Formula; System; Functional; Remark; Result
reaction Rh(Me-amd)(CO)2* → Rh(CH3NC(CH3)NCH2)(CO)2* + H* on Rh(111) precovered with 10.2 H per nm²; 1.57 nm² cell, Me-amd: N,N'-dimethylacetamidinate; optB88-vdW//rev-vdW-DF2; the same calculation in rev-vdW-DF2 missed its lab check on clean surfaces' barriers; "E_TS relative to the gas-phase reactant -2.45 eV; transition-state destabilization relative to the clean surface, both energies referenced to the gas (positive = less stable) 0.35 eV"
elementary step H2O2_ad → 2 OH_ad on Mo(110) with a Cl precoverage of 8.9 × 10¹⁴ atoms/cm²; 1.12 nm² surface supercell; r²SCAN+rVV10//rev-vdW-DF2; "the same calculation in rev-vdW-DF2 missed its lab check on clean surfaces' barriers; the barrier may be too high, as the path starts above the reactants' lowest state; the layer rearranges into a higher form than its reference, and a lower one may exist; the saddle is mainly another motion than the bond's breaking"; E_TS relative to the gas-phase reactant 0.63 eV
surface reaction HCOOH* → HCO* + OH* on Ir(111) precovered with 1.9 (Cp)/nm²; 1.61 nm² surface supercell; optB88-vdW//rev-vdW-DF2; "the same calculation in rev-vdW-DF2 missed its lab check on clean surfaces' barriers; the layer has a lower arrangement that the search missed; any barrier to entering the layer is left out"; E_TS relative to the gas-phase reactant -0.35 eV
conversion of adsorbed HCOOH to adsorbed CHOH plus adsorbed oxygen on Ru(10-15) covered beforehand by 1.2 DMBD per nm²; 1.69 nm² cell, dmbd: 2,3-dimethylbutadiene; r²SCAN+rVV10//rev-vdW-DF2; "the same calculation in rev-vdW-DF2 missed its lab check on clean surfaces' barriers; any barrier to entering the layer is left out"; E_TS relative to the gas-phase reactant -0.74 eV